Computed values

r²SCAN run on La2Co3Ni7 in Pmma finished: modulus of rigidity = 52 GPa, Young's modulus E = 139 GPa
r²SCAN+U run on GaVO3 in R3c finished: modulus of rigidity = 63.9 GPa, Young's modulus E = 175 GPa
r²SCAN+U run on CdFe2Mo2O10 in P2_1/c, monoclinic finished: modulus of rigidity = 40 GPa, Young's modulus E = 104 GPa
r²SCAN+U run on monoclinic TiO in C2/m finished: modulus of rigidity = 110 GPa, Young's modulus E = 275 GPa
r²SCAN+rVV10 run on LiGaI4 in P21/c finished: modulus of rigidity = 8 GPa, Young's modulus E = 19 GPa
r²SCAN run on SrBeSi in P6_3/mmc, hexagonal finished: modulus of rigidity = 51 GPa, Young's modulus E = 118 GPa
r²SCAN+rVV10 run on B4O5S in C2, monoclinic finished: modulus of rigidity = 25 GPa, Young's modulus E = 61 GPa
r²SCAN+rVV10 run on Ac2O2Se in P6_3/mmc, hexagonal finished: modulus of rigidity = 44 GPa, Young's modulus E = 114 GPa
r²SCAN run on TaNbC2 in R-3m finished: modulus of rigidity = 224 GPa, Young's modulus E = 547 GPa
r²SCAN run on CoRu in P6_3/mmc, hexagonal finished: modulus of rigidity = 117 GPa, Young's modulus E = 304 GPa
r²SCAN run on Rh5Pt in Cmmm, orthorhombic finished: modulus of rigidity = 148 GPa, Young's modulus E = 377 GPa
r²SCAN run on CoSi in P2_1/c, monoclinic finished: modulus of rigidity = 134 GPa, Young's modulus E = 339 GPa